Sr2NBr (R-3m) / DFT-r2SCAN / E_f -1.52 eV per atom
aluminum monoxycarbide (Pna21, #33) / DFT-r2SCAN / E_f -1.43 eV per atom
MgPdZn2 (I4/mmm, #139) / DFT-r2SCAN / E_f -0.44 eV per atom
F6ITl (R-3, #148) / vdW-DF-cx / E_f -1.70 eV per atom
GeOsSc (P-62m, #189) / DFT-r2SCAN / E_f -0.69 eV per atom
cubic sodium molybdate / DFT-r2SCAN / E_f -2.24 eV per atom; vs measured: formation enthalpy -1465 kJ/mol, or -2.169 eV/atom (298 K)
GaPd2Pt3 (P63/mcm, #193) / DFT-r2SCAN / E_f -0.33 eV per atom
RaCu (R-3m) / optB86b-vdW / E_f -0.02 eV per atom
MnO7V2 (R-3, #148) / r2SCAN+U / E_f -2.15 eV per atom
GeNiSm (I41md, #109) / DFT-PBEsol / E_f -0.77 eV per atom
GeTe (Pmn21) / r2SCAN+D4 / E_f -0.04 eV per atom; vs measured: GeTe (R3m): formation enthalpy -7.8 kcal/mol (298 K)
Ir2KP2 (I4/mmm, #139) / DFT-PBE / E_f -0.65 eV per atom